Computed values

We ran HSE06 on r²SCAN geometries on an O atom (bonded to 2 In and 1 Ga; to 2 In, 1 Ga and 1 Zn without the defect; 2.80 Å from the defect) at interstitial H (charge -1; as a hydroxyl; nearest metals Zn at 2.5 Å, Ga at 2.7 Å, Zn at 2.7 Å, In at 2.9 Å and In at 2.9 Å) in amorphous In-Ga-Zn oxide (In:Ga:Zn = 2:1:3) (remark: such values missed their lab check; a learned potential made the glass; it may ionize in a larger cell; metals trap two of the electrons, and in HSE06 such forms are almost never as stable as charge +1; includes a lasting rearrangement of the glass) and found that its ¹⁷O quadrupole coupling constant (C_Q) is 5.28 MHz.
When an O atom (bonded to 2 In and 1 Ga; 1.99 Å from the defect) at interstitial H (charge -1; as a hydroxyl; nearest metals Ga at 2.6 Å, In at 2.7 Å, In at 2.7 Å, In at 2.8 Å and Ga at 3.0 Å) in amorphous indium-gallium oxide (2:1 In:Ga) is calculated with HSE06 on r²SCAN geometries (remark: such values missed their lab check; a learned potential made the glass; it may ionize in a larger cell; metals trap two of the electrons, and in HSE06 such forms are almost never as stable as charge +1; the sign means little, as η is near 1), the ¹⁷O quadrupole coupling constant (C_Q) is 4.08 MHz.
We ran HSE06 on r²SCAN geometries on an O atom (bonded to 1 Ga and 3 Zn; 3.06 Å from the defect) at an O vacancy with one H 2.4 Å away (charge -1; as H on metal; the missing O was bonded to 1 Ga and 3 Zn; the metals nearest to the vacant site are Zn at 1.6 Å, Ga at 1.8 Å, Zn at 2.0 Å, Zn at 2.5 Å and Zn at 3.5 Å) in amorphous gallium-zinc oxide (1:2 Ga:Zn) (remark: such values missed their lab check; a learned potential made the glass; metals trap two of the electrons, and in HSE06 such forms are almost never as stable as charge +1) and found that its ¹⁷O quadrupole coupling constant (C_Q) is 3.40 MHz.
When an O atom (bonded to 2 Ga and 1 Zn; 3.03 Å from the defect) at an O vacancy (charge 0; the missing O was bonded to 2 Ga and 1 Zn; nearest metals Ga at 1.5 Å, Ga at 1.5 Å, Zn at 2.3 Å, Ga at 2.9 Å and Ga at 3.3 Å) in amorphous Ga-Zn oxide (Ga:Zn = 2:1) is calculated with r2SCAN meta-GGA (remark: such values missed their lab check; a learned potential made the glass; the sign means little, as η is near 1), the ¹⁷O quadrupole coupling constant (C_Q) is -4.64 MHz and the asymmetry parameter of the nuclear quadrupole interaction is 0.93.
When an O atom (bonded to 1 In and 2 Ga; 3.08 Å from the defect) at an O vacancy holding two H (charge 0; as two H on metals; the missing O was bonded to 1 In and 2 Ga; nearest metals Ga at 2.0 Å, Ga at 2.2 Å, In at 2.3 Å, Ga at 2.8 Å and Ga at 3.5 Å) in amorphous indium-gallium oxide (1:2 In:Ga) is calculated with HSE06 on r²SCAN geometries (remark: such values missed their lab check; a learned potential made the glass; the sign means little, as η is near 1), the ¹⁷O quadrupole coupling constant (C_Q) is 2.19 MHz.
We ran HSE06 on r²SCAN geometries on an O atom (bonded to 3 In and 1 Zn at 1.89 to 2.41 Å) in amorphous multicomponent oxide with In, Ga and Zn cations in a mole ratio of 3:2:1 (defect-free, melt-quenched sample 8) (remark: such values missed their lab check; a learned potential made the glass) and found that its ¹⁷O quadrupole coupling constant (C_Q) is 2.61 MHz.
When an O atom (bonded to 1 In and 2 Ga; 3.54 Å from the defect) at interstitial H (charge -1; as a hydroxyl; nearest metals Ga at 2.5 Å, In at 2.7 Å, Ga at 2.7 Å, Ga at 2.9 Å and Ga at 2.9 Å) in amorphous indium-gallium oxide (1:5 In:Ga) is calculated with r2SCAN meta-GGA (remark: such values missed their lab check; a learned potential made the glass; metals trap two of the electrons, and in HSE06 such forms are almost never as stable as charge +1), the ¹⁷O quadrupole coupling constant (C_Q) is 5.76 MHz and the asymmetry parameter of the nuclear quadrupole interaction is 0.40.
When an O atom (bonded to 3 Ga; 3.02 Å from the defect) at an O vacancy (charge +2; the missing O was bonded to 3 Ga; nearest metals Ga at 1.8 Å, Ga at 2.0 Å, Ga at 2.4 Å, Ga at 3.2 Å and Ga at 3.2 Å) in amorphous gallium-zinc oxide (5:1 Ga:Zn) is calculated with HSE06 on r²SCAN geometries (remark: such values missed their lab check; a learned potential made the glass; the sign means little, as η is near 1), the ¹⁷O quadrupole coupling constant (C_Q) is 4.87 MHz.
We ran HSE06 on r²SCAN geometries on an O atom (bonded to 1 In, 1 Ga and 1 Zn; 3.69 Å from the defect) at an O vacancy (charge 0; the missing O was bonded to 1 In, 1 Ga and 1 Zn; nearest metals Ga at 1.5 Å, In at 1.8 Å, Zn at 2.5 Å, Ga at 3.3 Å and Ga at 3.5 Å) in amorphous In-Ga-Zn oxide (In:Ga:Zn = 1:4:1) (remark: such values missed their lab check; a learned potential made the glass) and found that its ¹⁷O quadrupole coupling constant (C_Q) is 5.30 MHz.
When an O atom (bonded to 3 In and 1 Zn; 3.38 Å from the defect) at interstitial H (charge -1; as a hydroxyl; nearest metals Zn at 2.5 Å, Zn at 2.6 Å, Zn at 2.6 Å, In at 2.7 Å and In at 2.8 Å) in amorphous indium-zinc oxide (2:1 In:Zn) is calculated with LAK on r²SCAN geometries (remark: such values missed their lab check; a learned potential made the glass; it may ionize in a larger cell; metals trap two of the electrons, and in HSE06 such forms are almost never as stable as charge +1; the sign means little, as η is near 1), the ¹⁷O quadrupole coupling constant (C_Q) is 1.77 MHz.
We ran HSE06 on r²SCAN geometries on an O atom (bonded to 1 Ga and 3 Zn; 3.66 Å from the defect) at interstitial H (charge +1; as a hydroxyl; nearest metals Ga at 2.4 Å, Zn at 2.4 Å, Ga at 2.7 Å, Ga at 2.7 Å and Zn at 2.9 Å) in amorphous gallium-zinc oxide (1:1 Ga:Zn) (remark: such values missed their lab check; a learned potential made the glass; includes a lasting rearrangement of the glass) and found that its ¹⁷O quadrupole coupling constant (C_Q) is 2.65 MHz.